DFT results

Nb on W's site beside P on S's site in free-standing monolayer 2H-WS2 | rev-vdW-DF2 (remark: not checked against measurements) | binding energy (positive if they attract) (between neutral defects): 0.02 eV
silicon (Si), indium-iron pair (In_{Si}–Fe_{i}), in its lowest form at each charge | HSE06 hybrid DFT | lowest principal value of the elastic dipole (positive if it expands the crystal) (charge 0): 8.6 eV | middle principal value of the elastic dipole (positive if it expands the crystal) (charge 0): 10.6 eV | highest principal value of the elastic dipole (positive if it expands the crystal) (charge 0): 11.1 eV
transition state 2 in the aqueous-phase scission of the Si-Si bond of SiF3-SiH2OH, a cluster model of Si, by HF, 3 further explicit waters, etchant at 1 mol/L, associative path; at this point: Si-Si breaks and 3 H transfers | B3LYP-D4/C-PCM | Si-Si distance (bond to the leaving group): 3.472 Å | magnitude of the imaginary frequency: 68 cm-1
monoclinic hafnium oxide, tin-vacancy pair (Sn_{Hf}–V_{O}), charge -2, on the O site with 3 Hf at 2.04 to 2.14 Å, atom: Hf with 6 O at 2.05 to 2.27 Å, 2.0 Å from the defect | r2SCAN meta-GGA (remark: the vacancy's electrons may be shared out unevenly) | Bader charge of Hf (ground state): 2.36 e | change in the Bader charge of Hf (from the perfect crystal): -0.29 e
β-Si3N4(0001) with 6.0 NH2 and 6.0 NH per nm², after adsorbing 0.7 HF per nm², 1.50 nm² cell | rev-vdW-DF2//r2SCAN+rVV10 | shift of the vacuum level from the unmodified surface (against the potential deep in the slab): 0.25 eV
monoclinic zirconia (P2_1/c), hafnium-yttrium pair (Hf_{Zr}–Y_{Zr}), charge +1, spin 1, about C1 symmetry, nucleus: Hf with 7 O at 2.04 to 2.26 Å, part of the defect, 3.83 Å from the atom with the most spin | r2SCAN on HSE06 geometries (remark: the isotropic part lacks core polarization) | isotropic ¹⁷⁷Hf hyperfine coupling a: -0.08 MHz | axial ¹⁷⁷Hf hyperfine coupling b (A∥ = a + 2b): 0.04 MHz
one Cl2 molecule on free-standing monolayer h-BN with a 16-atom hole (four rings, fused as in pyrene) whose 10 rim atoms each carry one H, the relaxed defect's two sides differ, and one is called the upper, in its physisorption well on the way in from above | r2SCAN+rVV10 (remark: the molecule can also react with the sheet) | largest displacement of an atom of the sheet: 0.30 Å | net spin moment: 0.00 μB
hexagonal cobalt (Co) (P6_3/mmc), in shear on (0001) along [1-100], other stresses relaxed | DFT (PBEsol) | true shear stress (at 14% shear strain): 4.11 GPa
amorphous In-Zn-O with In:Zn = 2:1, In atom (neighbours O at 2.06, 2.11, 2.19 and 2.33 Å; nearest metal In at 3.26 Å; 1.96 Å from the defect) with the most spin in its sphere at an O vacancy with one H 3.3 Å away (charge 0; as H on metal; the missing O was bonded to 1 In and 2 Zn; the metals nearest to the vacant site are In at 2.0 Å, In at 2.0 Å, In at 2.6 Å, In at 2.7 Å and In at 3.8 Å) | HSE06 on r2SCAN geometries (remark: not checked against measurements; a learned potential made the glass; it may ionize in a larger cell; this method's Ga and In couplings were 30 to 70% too small in two measured radicals; the isotropic part lacks core polarization; this form is never the stable one in HSE06) | isotropic ¹¹⁵In hyperfine coupling: 1897 MHz | principal ¹¹⁵In hyperfine value (smallest in size): 1830 MHz | principal ¹¹⁵In hyperfine value (middle in size): 1833 MHz | principal ¹¹⁵In hyperfine value (largest in size): 2029 MHz
gas-phase proton-transfer reaction RhH2Cl + H2 → RhH3 + HCl | collision-limit rate theory on ωB97M-V//ωB97X-D3(BJ) (remark: this method missed its lab check on rates; no saddle was found, and the real rate may be far lower) | log10 of an upper bound on the rate constant in cm³ molecule⁻¹ s⁻¹ (100 °C, high-pressure limit): -12.3 | log10 of an upper bound on the rate constant in cm³ molecule⁻¹ s⁻¹ (200 °C, high-pressure limit): -11.6 | log10 of an upper bound on the rate constant in cm³ molecule⁻¹ s⁻¹ (300 °C, high-pressure limit): -11.1 | log10 of an upper bound on the rate constant in cm³ molecule⁻¹ s⁻¹ (400 °C, high-pressure limit): -10.8
cubic gallium arsenide (GaAs) (F-43m), Mn on Ga's site at the Ga core of the Frank partial of vacancy type, Burgers vector 1/3⟨111⟩, line along ⟨110⟩, fault plane (111), lowest core structure found, one defect per 16.0 Å of line | r2SCAN meta-GGA (remark: not checked against measurements) | transition level above the bulk valence band (0/-1, in the bulk): 0.11 eV
amorphous HfO2 on amorphous InGaZnO4, model's only O atom bonded to two Hf, one Ga and one In in the amorphous HfO2 in a stack | PBEsol on HSE06 geometries (remark: atoms' shifts narrowly missed their lab check; one small model of the interface) | initial-state O 1s binding-energy shift (relative to the mean line inside the amorphous HfO2): 0.46 eV
Mo2C (Pbcn), ζ-Fe2N-type structure, axes a < c < b, in tension along [100], other stresses relaxed | r2SCAN meta-GGA | strain energy (at 13.8% tensile strain): 152.6 meV/atom | strain energy (at 15% tensile strain): 173.6 meV/atom | strain energy (at 15.3% tensile strain): 178.5 meV/atom | strain energy (at 15.6% tensile strain): 183.1 meV/atom | strain energy (at 16.2% tensile strain): 192.3 meV/atom | strain energy (at 17.5% tensile strain): 210.4 meV/atom
Al vacancy near the interface of pseudomorphic Al0.25Ga0.75N on GaN(0001), 4.2 Å into the Al0.25Ga0.75N from interface 1, the Ga face, (0001), of GaN against Al0.25Ga0.75N, at a site bonded to 4 N | HSE06 hybrid DFT (remark: one site in one model; a metastable level; a broken-symmetry spin state; this method missed its lab check) | vertical level above valence band of GaN (charge +1 to 0): 1.09 eV | relaxation energy after the vertical transition (charge +1 to 0): 0.35 eV | vertical level above valence band of GaN (charge 0 to +1): 0.39 eV | relaxation energy after the vertical transition (charge 0 to +1): 0.35 eV | mass-weighted displacement ΔQ between the charge states (+1/0): 1.5 amu^½ Å
amorphous In-Ga-O with In:Ga = 1:5, O atom (bonded to 1 In and 2 Ga; 3.46 Å from the defect) at interstitial H (charge -1; as a hydroxyl; nearest metals Ga at 2.3 Å, Ga at 2.7 Å, Ga at 2.7 Å, Ga at 2.7 Å and In at 2.8 Å) | r2SCAN meta-GGA (remark: such values missed their lab check; a learned potential made the glass; metals trap two of the electrons, and in HSE06 such forms are almost never as stable as charge +1; includes a lasting rearrangement of the glass) | quadrupole coupling C_Q of ¹⁷O: 6.09 MHz | field-gradient asymmetry η: 0.39
one H atom on free-standing graphene with a six-atom hole (one ring) whose 6 rim atoms each carry one H, where it lands | RPBE-D3(0) on r2SCAN+rVV10 geometries | net spin moment: 1 μB
near-interface V_Ge in a SiO2/Si0.5Ge0.5(001) stack (Si0.5Ge0.5 strained to the Si lattice), 4.9 Å into the Si0.5Ge0.5 from interface 2, at a site bonded to 2 Ge + 2 Si | HSE06 hybrid DFT (remark: one site in one model; a nearby site is lower; a lower state of another sort isn't counted; the defect moves or rebonds away from this site; not converged with the cell's size; this method missed its lab check) | transition level above valence band of Si0.5Ge0.5 (-1/-2): 0.49 eV | transition level below conduction band of Si0.5Ge0.5 (-1/-2): 0.25 eV | transition level above valence band of amorphous SiO2 (-1/-2): 5.17 eV | transition level below conduction band of amorphous SiO2 (-1/-2): 2.30 eV
bare Mo(110), C atom (bonded to H and 2 C, and to 3 Mo of the surface) of intact adsorbed Ru(EtCp)2, coverage 0.89 per nm² | PBEsol ΔSCF on r2SCAN+rVV10 geometries (remark: its lab check passed, but had no case like this; partly dissociated, with a bond stretched by over 18%) | core-level C 1s binding energy (from the Fermi level, calibrated to one measured line): 284.64 eV
amorphous In-Zn-O with In:Zn = 1:2, O atom (bonded to 4 Zn; 3.17 Å from the defect) at an O vacancy (charge +2; the missing O was bonded to 1 In and 3 Zn; nearest metals Zn at 2.3 Å, In at 2.4 Å, Zn at 2.8 Å, Zn at 2.9 Å and Zn at 3.0 Å) | HSE06 on r2SCAN geometries (remark: such values missed their lab check; a learned potential made the glass) | quadrupole coupling C_Q of ¹⁷O: 5.11 MHz
the reaction SiF4* → SiF3* + F* on Si-terminated tetragonal WSi2(112) precovered with 14.5 Si per nm², 1.24 nm² cell | harmonic transition-state theory on r2SCAN+rVV10//rev-vdW-DF2 (remark: the same calculation in rev-vdW-DF2 missed its lab check on clean surfaces' barriers; an adsorbed state may be short-lived; the barrier may be far too high, as the path may not begin at the reactant's lowest pose; the search may have missed a lower arrangement of the layer; DFT didn't follow the whole path) | log10 of the forward rate constant in s⁻¹ (200 °C): 3.8 | log10 of the forward rate constant in s⁻¹ (300 °C): 5.1 | log10 of the forward rate constant in s⁻¹ (400 °C): 6.1
P substituting for Al at the coincidence interface of Al3Sc(111) with Ti-terminated TiN(111), one solute atom per 0.87 nm², matched at 1:4 surface cells, rotated by 0°, TiN strained by -3.4% and -3.4% | DFT (PBEsol) (remark: not checked against measurements; an idealized interface, with no sites tried inside the TiN) | segregation energy from a substitutional site in bulk Al3Sc (negative if bound) (most stable site): -0.62 eV
MgZnO2 (Pmc21), W on Mg's site, an ordered alloy | DD-RSH-CAM (remark: spin-orbit coupling matters here, and is left out; less sure for a partly filled d or f shell; the host's gap may be too wide) | transition level above valence band (+1/0): 5.67 eV | transition level below conduction band (+1/0): 0.07 eV
Ni on the Al site at the Σ3 (111)[1-10] symmetric tilt grain boundary of CsCl-type RuAl, 6.49 solute atoms per nm² | DFT (PBEsol) (remark: the functionals differ on the solute's moment) | magnetic moment of the Ni solute: 0.00 μB
amorphous In-Zn-O with In:Zn = 1:1, O atom (bonded to 2 In and 2 Zn; 1.94 Å from the defect) at interstitial H (charge +1; as a hydroxyl; nearest metals Zn at 2.5 Å, Zn at 2.5 Å, Zn at 2.5 Å, In at 2.7 Å and In at 2.8 Å) | r2SCAN meta-GGA (remark: not checked against measurements; a learned potential made the glass; includes a lasting rearrangement of the glass; without the cell's charged background, about 0.2 eV higher per unit of positive charge; with the core hole its sign may differ) | initial-state O 1s binding-energy shift (relative to its element's mean in the defect-free film): 0.29 eV | initial-state O 1s binding-energy shift (relative to the same atom without the defect): 0.28 eV
SiO2(101) (α-cristobalite, 4.9 single silanols/nm²), band of the antisymmetric Si-Cl stretch of Cl bonded to Si (2 modes per cell) at the reacting site after the step O-SiMe3* + SiCl4 → O-SiCl3* + SiMe3Cl (earlier: SiMe3(NMe2) binds at O-H and loses NMe2 as HNMe2), 1.6 nm² cell | HSE06-D3(BJ) (remark: not checked against measurements; the product may have lower forms) | infrared intensity (per cell, field normal to the surface): 0.3 km/mol
the reaction CH3CH2I* → C2H5* + I* on Rh(111) precovered with 3.0 PF3 per nm², 1.01 nm² cell | r2SCAN+rVV10//rev-vdW-DF2 (remark: not checked against measurements; the slab's lower magnetic state isn't used) | reaction energy (each species adsorbed separately): -1.36 eV
monoclinic gallium oxide, nitrogen-tin pair (N_{O}–Sn_{Ga}), charge +1, spin 1/2, on the Ga site with 6 O at a mean 2.00 Å and the O site with 3 Ga at a mean 1.87 Å, about Cs symmetry, nucleus: O with 3 Ga at 1.82 to 1.95 Å, 2.93 Å from the atom with the most spin, mean of 2 alike | HSE06 hybrid DFT | isotropic ¹⁷O hyperfine coupling a: -1.19 MHz | axial ¹⁷O hyperfine coupling b (A∥ = a + 2b): -2.38 MHz | quadrupole coupling eQVzz/h of ¹⁷O: 5.25 MHz | field-gradient asymmetry η: 0.39 | net spin on the atom (in its Voronoi cell): 0.011 electrons | net p spin on the atom (in its PAW sphere): 0.010 electrons
RhAl (Pm-3m), Na on Al's site | r2SCAN meta-GGA (remark: not checked against measurements) | solution energy (against bulk Na and bulk Al): 2.31 eV
alpha-calcium fluoride, vacancy-hydrogen pair (V_{Ca}–H_{i}), charge -1, C2v symmetry, local vibrational mode: the 2nd highest of 4, an asymmetric F-H-F stretch | r2SCAN meta-GGA | share of the mode's kinetic energy (on the defect's H): 0.95 | angle of the motion from a ⟨100⟩ direction (for the defect's H): 10 degrees
gallium nitride (GaN), lithium-scandium pair (Li_{Ga}–Sc_{Ga}), net spin 3 μB at charge +1 and 2 μB at charge 0 | HISS (remark: the same atoms are lower as another defect; the spin is unsure) | mass-weighted displacement ΔQ between the charge states (+1/0): 2.01 amu^½ Å | largest displacement of an atom between the charge states (+1/0): 0.19 Å
the reaction CNH* → CN* + H* on Si-terminated IrSi(011) (axes b < a < c) precovered with 15.3 Si per nm², 1.57 nm² cell | r2SCAN+rVV10//rev-vdW-DF2 (remark: the same calculation in rev-vdW-DF2 missed its lab check on clean surfaces' barriers; the surface itself rearranges; an adsorbed state may be short-lived; the barrier may be far too high, as the path may not begin at the reactant's lowest pose; the layer is metastable) | activation barrier from the adsorbed reactant: 1.25 eV
tetragonal tantalum trialuminide (Al3Ta) (I4/mmm), oxygen-vacancy pair (O_{i}–V_{Al}), vacancy on the 4d Al site, D022 structure | r2SCAN meta-GGA (remark: not checked against measurements) | formation energy relative to that of O's most stable site (extreme Al-rich limit, where a native defect costs no energy): 3.63 eV | formation energy relative to that of O's most stable site (extreme Ta-rich limit, where a native defect costs no energy): 0.77 eV | formation energy relative to that of O's most stable site (chemical potentials midway between their two extremes): 1.98 eV